Simulation summary

LaPtAuSi2 (P4/nmm), (100) surface, 8.6 Å film by PET-OMat-S (machine-learned potential) -> surface energy 1.14 J/m²